Calculated properties

| compound | symmetry | system | functional | remark | result |
|---|---|---|---|---|---|
| In-Ga-Zn oxide (amorphous, 1:2:1 metal atomic ratio) | - | O atom (bonded to 1 In and 2 Ga; 3.26 Å from the defect) at an O vacancy (charge 0; the missing O was bonded to 1 In, 2 Ga and 1 Zn; nearest metals Ga at 1.6 Å, In at 1.6 Å, Zn at 1.9 Å, Ga at 3.2 Å and Ga at 3.2 Å) | r²SCAN | not checked against measurements; a learned potential made the glass; includes a lasting rearrangement of the glass; with the core hole its sign may differ | O 1s XPS binding energy shift (initial-state approximation) referenced to the mean of all O sites in the defect-free film 0.36 eV; O 1s BE shift (initial state only, same atom, defective minus pristine) 0.03 eV |
| O vacancy near the interface of a SiO$_2$ layer on the polar faces of GaN | - | 1.8 Å into the amorphous SiO2 from interface 2, the N face, (000-1), of GaN against SiO2, at a site bonded to 1 Ga + 1 Si | HSE | one site in one model; shallow levels aren't counted; the defect moves or rebonds away from this site | lowest-energy charge state with the Fermi level at the GaN valence band edge 2 e; q(E$_F$ = E$_{CBM}$), GaN 0.00 e |
| amorphous SiO$_2$ with 4.1 OH/nm² | - | reaction O-[C3H9Si]* + AlEt3 → O-AlEt2* + [C3H9Si]Et (AlEt3 = triethylaluminium) at a full inhibitor layer of (dimethylamino)trimethylsilane (bound by SiMe3(NMe2) + H* → SiC3H9* + C2H7N; 2.8 per nm²), at a gas pressure of 10 Pa, in a 1.45 nm² simulation cell | transition-state theory on optB88-vdW//r²SCAN+rVV10 | not checked against measurements; one patch of a glass that a learned potential made; the slab has a lower form; with estimated vibrations | base-10 logarithm of the unimolecular rate constant from the adsorbed state in s⁻¹ at 250 °C -8.5 |
| amorphous Al$_2$O$_3$ with 7.2 OH groups/nm² | - | surface Al atom (bonded to 5 O, and to O of the adsorbate; 1.9 Å below the adsorbate-free surface's top heavy atom) beside intact adsorbed acetylacetone (enol), coverage 0.90 × 10¹⁴ cm⁻² | PBEsol ΔSCF on r²SCAN+rVV10 geometries | one small patch, and a learned potential made the glass; the surface is metastable, as it has a lower form; its calibration, in a metal, may not carry over | Al 2p3/2 core ionization energy (relative to the vacuum level of the surface with no adsorbate, calibrated using one experimental peak) 79.66 eV |
| the product complex of the gas-phase ligand exchange SiHCl3 + Al(N(CH3)2)3 → SiCl3N(CH3)2 + AlH(N(CH3)2)2 | - | singlet | r²SCAN-D4//ωB97X-D3(BJ) | not checked against measurements | ΔH_298 with respect to the isolated reactants -50.5 kJ/mol |
| zinc-blende AlP | - | substitutional tungsten on the aluminum site (W$_{Al}$) | HSE | a charge may not be stable | most positive stable charge 2 e; lowest charge state that is stable -1 e |
| monoclinic HfO2 | P21/c | Ir on Hf's site, net spin 1 μB at charge 0 and 0 μB at charge -1 | HISS | such barriers missed their lab check, and real ones can be far lower | classical electron-capture energy barrier from the crossing of the configuration-coordinate curves, initial charge 0 1.75 eV; electron capture barrier from Marcus theory (initial charge state 0) 1.77 eV |
| InGaZnO$_4$ in a low-density amorphous state at 4.75 g/cm³ | - | Zn atom (bonded to 4 O; 2.57 Å from the defect) at interstitial H (charge +1; as a hydroxyl; nearest metals Zn at 2.5 Å, In at 2.6 Å, Zn at 2.6 Å, In at 2.8 Å and In at 3.0 Å) | LAK on r²SCAN geometries | such values missed their lab check; a learned potential made the glass | electric quadrupole interaction constant C_Q(⁶⁷Zn) -23.5 MHz |